Computed values

Formula; Space group; Case; Functional; Remark; Result
one K atom on free-standing monolayer h-BN with a four-atom hole (one N and its three neighbours) whose 6 rim atoms are replaced by O; -; where it lands, in a periodic sheet of 68 atoms; HSE06+rVV10 on r2SCAN+rVV10 geometries; -; "highest occupied level relative to vacuum on the atom side -2.13 eV; lowest unoccupied eigenvalue aligned to the electrostatic vacuum potential on the atom's side -1.78 eV"
acidic Si–O hydrolysis (cluster: Si(OH)2F-OSiH3, model for: SiO2, etchant: aq. H3O⁺); -; associative pathway, 6 additional explicit waters, etchant concentration 1 mol/L; LC-ωPBE-D3(BJ)/SMD//B3LYP-D4; "this method missed its lab check; probably too high, as the hydronium must stay beside the bond"; "effective activation Gibbs energy at 25 °C (maximum rise above the lowest preceding minimum, reactants included) 70.2 kJ/mol; log₁₀(k_TST/s⁻¹) per bond (25 °C, [etchant] = 1 M) 0.5"
orthorhombic nickel monosilicide(1 1 1); No. 62; outer planes as cut: Ni/Si/Ni/Ni at depths of 0.0/0.2/1.0/1.2 Å, axes: 5.2 × 3.4 × 5.6 Å; RPBE//rev-vdW-DF2; "not checked against measurements; the surface reconstructs far from this termination"; surface energy per unit area (at mid-range chemical potentials) 2.05 J m⁻²
the reaction TaCl5* + H* → TaCl4* + HCl* on Al-terminated Al3Ta(110); -; -; harmonic transition-state theory on rev-vdW-DF2; "this method missed its lab check on barriers; the program warned about an electronic state; only an estimate, as no saddle converged"; log10(k_rev/s⁻¹) at 300 °C, per site at unit coverages 6.5
one Co atom on free-standing pristine monolayer 1T-PtS2; -; -; HSE06+rVV10 on r2SCAN+rVV10 geometries; the same calculation in r2SCAN+rVV10 missed its lab check; "binding energy at the most stable site, relative to the free atom (positive = bound) 2.48 eV; saddle-point energy for passing through, measured from the free-atom limit 0.11 eV"
bare anatase TiO2(101); -; reaction HfCl4 → HfCl3* + Cl* (dissociative adsorption), 1.16 nm² cell; rev-vdW-DF2//r2SCAN+rVV10; not checked against measurements; "pre-reaction adsorption energy, negative when bound -2.09 eV; reaction energy with the separated reactants as the zero of energy, to the product -1.54 eV; E_rxn at the most stable site found (product vs. separated reactants) -1.69 eV"
amorphous In-Zn mixed oxide with a molar In-to-Zn ratio of 1:1; -; "O atom (bonded to 3 In and 1 Zn; to 4 In and 1 Zn without the defect; 3.10 Å from the defect) at an O vacancy (charge +2; the missing O was bonded to 4 In; nearest metals In at 1.8 Å, In at 2.3 Å, In at 2.7 Å, In at 2.7 Å and In at 3.4 Å)"; r2SCAN; "not checked against measurements; a learned potential made the glass; the structure isn't a minimum in HSE06; includes a lasting rearrangement of the glass; without the cell's charged background, about 0.2 eV higher per unit of positive charge; with the core hole its sign may differ"; "O 1s BE shift (initial state only) vs. mean O BE of the defect-free film 0.21 eV; initial-state ΔBE(O 1s) vs. the same atom without the defect -0.10 eV"
reaction 2 Ni(Me-amd)2(g) + SiH3CH3(g) → Ni2Si(s) + 2 HMe-amd(g) + 2 CH3NCCH2(g) + 2 CH2NH(g) + 3/2 H2(g) + CH3(g); -; HMe-amd: N,N'-dimethylacetamidine, Me-amd: N,N'-dimethylacetamidinate; ωB97M(2) with measured sublimation enthalpies and rev-vdW-DF2's formation energy of the solid; the same calculation in ωB97M-V missed its lab check; enthalpy change of the reaction at 298 K 4.75 eV